| Crystal | System | Functional | Remark | Result |
|---|---|---|---|---|
| Cl-terminated Si(001)-(2×1) | reaction H(g) + Cl* → HCl(g) (abstraction by a radical) at a surface Si atom, periodic surface cell, 2.36 nm² | rev-vdW-DF2//r²SCAN+rVV10 | not checked against measurements | adsorption energy of the reactant before it reacts (negative values mean binding) -0.07 eV; E_rxn (separated products vs. separated reactants) -0.49 eV; reaction energy to the adsorbed product state, referenced to the separated reactants, before desorption -0.68 eV; E_des of the gaseous product 0.19 eV |
| H-terminated Si₀.₇₅Ge₀.₂₅(001)-(2×1) apart from the reaction site, pseudomorphically strained to Si (−1.0%) | reaction SiH2Cl2(g) → SiH2Cl* + Cl* (dissociative adsorption; SiH2Cl goes to the Ge atom and Cl to the Si atom) at the two atoms of one dimer (bare Si and bare Ge), periodic surface cell, 2.36 nm² | r²SCAN+rVV10 | not checked against measurements; one random arrangement of the alloy | adsorption energy of the reactant before it reacts (negative values mean binding) -0.41 eV; ΔE_rxn from the separated reactants to the product -2.13 eV |
| hydroxylated m-ZrO₂(1̄11) with 4.5 bridging OH groups per nm² | reaction O-H* + ZrCp(NMe2)3 → O-Zr(NMe2)3* + CpH (first ligand exchange), periodic surface cell, 1.33 nm² | HSE06-D3(BJ)//r²SCAN+rVV10 | not checked against measurements; a more strongly bound state lies off this path | adsorption energy of the reactant before it reacts (negative values mean binding) -1.61 eV |
| H-terminated Si₀.₅Ge₀.₅(100)-(2×1) with one H per dimer atom | etch step (*Ge)(*GeH)(*Si)SiF + HF(g) → (*GeH)(*Si)SiF2 + *GeH (HF breaking the Si-Ge back bond), scission of the 2.39 Å bond at the Si center initially coordinated by one F (1.61 Å), one Si (2.36 Å) and two Ge (2.39, 2.46 Å), 1.22 nm² cell | HSE06-D3(BJ)//r²SCAN+rVV10 with a ωB97M-V cluster correction | not checked against measurements; one random arrangement of the alloy | ΔE_ads prior to reaction (< 0 when bound) -0.34 eV; reaction energy ΔEr (product relative to isolated reactants) -0.67 eV |
| α-quartz SiO2(0001) with 9.7 geminal silanols per nm² | etch step (*O)2SiF2 + PF5(g) → (*O)SiF3 + *OPF4 (PF5 breaking the Si-O back bond), 1.44 nm² cell | r²SCAN+rVV10 | not checked against measurements | ΔE_ads prior to reaction (< 0 when bound) -0.46 eV; reaction energy ΔEr (product relative to isolated reactants) 1.89 eV; reaction energy ΔE at the best site identified (product minus isolated reactants) 1.78 eV |
| Ge(100)-(2×1):H, one H per surface dimer atom | reaction Ge-H* + ZnEt2 → Ge-ZnEt* + C2H6 (ligand exchange on a hydrogen-ended surface), periodic surface cell, 1.28 nm² | rev-vdW-DF2//r²SCAN+rVV10 | not checked against measurements | adsorption energy of the reactant before it reacts (negative values mean binding) -0.45 eV; E_rxn (separated products vs. separated reactants) -1.29 eV; reaction energy to the adsorbed product state, referenced to the separated reactants, before desorption -1.45 eV; E_des of the gaseous product 0.17 eV |
| (100)-oriented HfF₄ surface | ligand transfer F* + SiCl(CH3)3 → Cl* + SiF(CH3)3, which hands Cl to a top Hf atom (originally bonded to 6 F), 1.52 nm^2 surface supercell | rev-vdW-DF2//r²SCAN+rVV10 | not checked against measurements | ΔE_ads before reaction (negative if bound) -0.90 eV; reaction energy at infinite separation of both reactants and products -0.11 eV; reaction energy to the adsorbed products, referenced to the separated reactants, excluding desorption -0.85 eV; desorption energy (E_des) of the gas-phase product 0.75 eV |
| α-AlF3(01-12) with one added AlF3 unit | ligand transfer F* + SiHCl(CH3)2 → H* + SiFCl(CH3)2, which hands H to the added Al atom (originally bonded to 5 F), 1.92 nm² cell | ωB97M-V//r²SCAN+rVV10 | not checked against measurements | ΔE_ads before reaction (negative if bound) -1.07 eV; reaction energy at infinite separation of both reactants and products 0.24 eV; reaction energy to the adsorbed products, referenced to the separated reactants, excluding desorption -1.10 eV; desorption energy (E_des) of the gas-phase product 1.33 eV |
| 4H-SiC(0001) with bilayer-height steps and H termination away from the reaction site | reaction SiHCl3(g) → SiCl3* + H* (dissociative adsorption; SiCl3 goes to the C atom and H to the Si atom) at an atom of a step's edge and the lower terrace's nearest (bare C and bare Si), periodic surface cell, 2.62 nm² | rev-vdW-DF2//r²SCAN+rVV10 | not checked against measurements | adsorption energy of the reactant before it reacts (negative values mean binding) -0.40 eV; ΔE_rxn from the separated reactants to the product -2.59 eV |
| bare InP(110) | etch step HBr(g) → Br (on 1 In) + H (on 1 P) (HBr splitting its H-Br bond, starting over In and P), 1.47 nm² cell | RPBE//r²SCAN+rVV10 | not checked against measurements | ΔE_ads before reaction (negative if bound) 0.03 eV; ΔE from the separated reactants to the product -1.01 eV; net energy change ΔE from infinitely separated reactants to the lowest-energy product structure found for the same dissociation (whether or not bonded as in the equation) -1.16 eV |
| β-Si₃N₄(0001) slab capped with 6.0 OH/nm² and 6.0 NH/nm² | etch step (*N)2(*NH)SiF + HF(g) → (*N)2SiF2···*NH2 (HF adding across the Si-N back bond (to *NH), with a neighbouring group of the surface as the proton's relay), supercell cross-section 1.50 nm² | HSE06-D3(BJ)//r²SCAN+rVV10 | not checked against measurements; the surface is metastable, as it has a lower form | ΔE_ads prior to reaction (< 0 when bound) -0.51 eV; reaction energy ΔEr (product relative to isolated reactants) 0.34 eV |
| non-crystalline HfO₂ with an adsorbate-free surface | reaction SiMe3(NMe2) → SiMe3* + NMe2* (dissociative adsorption), slab area 1.19 nm² per cell | r²SCAN+rVV10 | not checked against measurements; one patch of a glass that a learned potential made | ΔE_ads of the pre-reaction complex (negative when bound) -1.77 eV; ΔE_rxn (separated reactants → product) -2.39 eV; reaction energy (from the separated reactants to the product, at the best site found) -2.70 eV |
| fluorinated α-Al₂O₃(0001) with 10.2 F/nm² | ligand transfer F* + Hhfac → hfac* + HF, which hands hfac to a top Al atom (originally bonded to 2 O and 2 F), 1.37 nm^2 surface supercell | r²SCAN+rVV10 | not checked against measurements; the starting site has a lower form | ΔE_ads before reaction (negative if bound) -1.37 eV; reaction energy at infinite separation of both reactants and products -0.68 eV; reaction energy to the adsorbed products, referenced to the separated reactants, excluding desorption -0.98 eV; desorption energy (E_des) of the gas-phase product 0.30 eV |
| clean Ge(001) 2×1 | reaction GeH4(g) → GeH3* + H* (dissociative adsorption; GeH3 goes to the Sn atom and H to the Ge atom) at the two atoms of one dimer (bare Ge and bare Sn), periodic surface cell, 2.56 nm² | HSE06-D3(BJ)//r²SCAN+rVV10 | not checked against measurements | adsorption energy of the reactant before it reacts (negative values mean binding) -0.51 eV; ΔE_rxn from the separated reactants to the product, at the most favourable site found -1.47 eV |
| adsorbate-free GaN(112̄0) | reaction In(CH3)3(g) → In(CH3)2* + CH3* (dissociative adsorption; In(CH3)2 goes to the N atom and CH3 to the Ga atom) at two bonded surface atoms (bare Ga and bare N), periodic surface cell, 1.14 nm² | r²SCAN+rVV10 | not checked against measurements | adsorption energy of the reactant before it reacts (negative values mean binding) -2.00 eV; ΔE_rxn from the separated reactants to the product -2.20 eV |